formula, symmetry, system, functional, remark, result
Hf0.733Sm0.267N, "Fm-3m, No. 225", randomly mixed alloy, r2SCAN, -, mean nearest neighbour distances (Hf–N) 2.29 Å; mean nearest neighbour distances (Sm–N) 2.43 Å
Ti6O, "P-31m, No. 162", "(0001) face, terminated by half a layer of O over 3 Ti", r2SCAN, -, surface energy 2.08 J/m²
Zr(O0.625S0.375)2, "P2_1/c, No. 14", randomly mixed alloy, r2SCAN, "The cell didn't keep the structure that is given, since its atoms moved up to 1.4 Å from their sites, so its values are those of a distorted form", mixing energy 177.1 meV/atom; interaction parameter 1.134 eV per shared site; density 4.75 g/cm³; volume above Vegard's law 6.9 %
LaAuOSe, "Cmme, No. 67", "(023) face, terminated by Se over La", r2SCAN, -, outer atoms move out from slab middle (Se) 0.84 Å